DFT results

| crystal | symmetry | case | theory | remark | result |
|---|---|---|---|---|---|
| amorphous indium gallium zinc oxide with an atomic ratio of In:Ga:Zn = 10:1:1 | - | O atom (bonded to 3 In and 1 Ga; 2.41 Å from the defect) at an O vacancy holding one H (charge +1; as H on metal; the missing O was bonded to 2 In and 1 Ga; nearest metals In at 1.8 Å, In at 2.2 Å, Ga at 2.8 Å, In at 3.2 Å and In at 3.6 Å) | r²SCAN | not checked against measurements; a learned potential made the glass; without the cell's charged background, about 0.2 eV higher per unit of positive charge; with the core hole its sign may differ | initial-state O 1s binding energy relative to the average for oxygen in the defect-free film 0.59 eV; ΔEB(O 1s, initial state) with respect to the same site in the defect-free cell 0.31 eV |
| Cu-Be compound CuBe | Pm-3m, #221 | tensile loading in the [110] direction, uniaxial stress state | GGA-PBEsol | past the first instability in r2SCAN | tensile stress (true) at 7.5% extension 15.4 GPa; tensile stress (true) at 10% extension 19.5 GPa; tensile stress (true) at 12.5% extension 23.2 GPa; tensile stress (true) at 15% extension 26.3 GPa; tensile stress (true) at 17.5% extension 28.7 GPa; tensile stress (true) at 20% extension 30.4 GPa |